Calculated properties

orthorhombic MgLaScPt2 in F222, No. 22; HSE12s; density of states within about 0.4 eV of the Fermi energy 0.588 states/eV per atom
tetragonal Y2O2Te in I4/mmm, No. 139, uniaxially strained by +1.6% along [100]; hybrid DFT (HSE06); cell length c 12.39 Å; theoretical density 5.831 g/cm^3; mean nearest-neighbour distance 2.471 Å; minimum first-shell distance around O 2.226 Å; first-shell O bond distance (max.) 2.249 Å; mean strain normal to the load axis -0.329 %
Fr2SbIBr4 in I4mm; MS0; computed smallest direct gap 2.821 eV
ScZn2SbO6 in R3; r2SCAN+D3(BJ)-ATM; average electron effective mass 0.34 m_0
YTaO4 in I41/amd; DFT-PBEsol (remark: doubtful); mh* (harmonic average over directions) 5.212 m_0
InSb-I, uniaxially strained by +2.4% along [001]; AM05; computed energy band gap 0.00 eV; vs measured: unstrained InSb (zincblende, F-43m): band gap 0.17 eV (300 K)
hexagonal Ti4GaSiC2 in P-6m2, No. 187; PET-OMat-S (machine-learned potential); ΔEf -0.80 eV/atom
triclinic NbAlW10 in P-1, No. 2; HISS; computed energy band gap 0.00 eV